Simulation summary

formula, system, functional, remark, result
bare C54-TiSi2(001), "reaction BuSH → C4H9S* + H* (by C-H scission; BuSH = butanethiol), 1.57 nm² cell", RPBE//r2SCAN+rVV10, r2SCAN+rVV10 missed its lab check on barriers; other bonds change too; the slab has a lower form, activation energy Ea referenced to the adsorbed state 1.21 eV; ΔE‡ relative to the separated reactants 0.98 eV
β-Ga2O3, "v_{O}–v_{O} complex, on the O site with 3 Ga neighbours at a mean 1.91 Å and the O site with 3 Ga neighbours at a mean 1.87 Å, net spin 0 μB at charge +2 and 1 μB at charge +1", DD-r2SCAN, one charge is never the lowest (negative U), (2+/+) level relative to the valence band maximum 4.17 eV; (2+/+) level's depth below the conduction band minimum 1.37 eV
"magnesium- and silicon-codoped wurtzite AlN, with 8.33% and 8.33% of cation sites occupied, respectively", "(0001) film at +3% biaxial strain, one quasi-random Al40Mg4Si4N48 cell", DFT (r2SCAN), the same calculation in HSE06 missed its lab check, calculated energy band gap (counting any defect levels) 3.69 eV
gaseous P(CH3)3, 10 Pa in 100 Pa of N2, unimolecular rate theory on ωB97M(2)//PBE0-D3(BJ), the same calculation in ωB97M-V missed its lab check on main-group rates, "upper-limit log10 k_tot (k_tot in s⁻¹), single-step unimolecular dissociation, all channels, 100 °C -25.0; upper-limit log10 k_tot (k_tot in s⁻¹), single-step unimolecular dissociation, all channels, 200 °C -15.7; upper-limit log10 k_tot (k_tot in s⁻¹), single-step unimolecular dissociation, all channels, 300 °C -9.7; upper-limit log10 k_tot (k_tot in s⁻¹), single-step unimolecular dissociation, all channels, 400 °C -5.5; lower-limit temperature for total one-step unimolecular decomposition at 0.01 s⁻¹ 515 °C"
two-atom system of uncharged Ne and Rh in free space, "lowest electronic state found, relative to the separate atoms", scalar-relativistic MP2, not checked against measurements, interaction energy at a separation of 2.6 Å 0.157 eV; interaction energy at a separation of 2.8 Å 0.087 eV
"WSe2 (2H, freestanding monolayer, 2% biaxial compression) with Se in place of one W atom", -, rev-vdW-DF2, an unsure charge correction; such values missed their lab check, (-/2-) level relative to the valence band maximum 2.04 eV; (-/2-) level's depth below the conduction band minimum -0.49 eV; CTL (-1/-2) w.r.t. vacuum -3.20 eV
"In-Ga-Zn oxide (amorphous, 3:1:2 metal atomic ratio)", "In atom (bonded to 6 O; 3.32 Å from the defect) at interstitial H (charge -1; as H on metal; nearest metals In at 1.8 Å, In at 2.1 Å, Zn at 2.6 Å, Ga at 3.1 Å and In at 3.2 Å)", DFT (r2SCAN), "not checked against measurements; a learned potential made the glass; usually not the lowest form at this charge; without the cell's charged background, about 0.2 eV higher per unit of positive charge; with the core hole its sign may differ", "In 1s binding energy shift in the initial-state approximation, relative to the In mean in the pristine film 0.25 eV; defect-induced initial-state shift in the In 1s binding energy of the same atom 0.24 eV"
bond scission of adsorbed CH3C(CH)CH2 that gives CH2C(CH)CH2* and H* on ruthenium (10-15), -, RPBE//rev-vdW-DF2, -, "intrinsic activation energy of the surface step, from the adsorbed reactant 0.35 eV"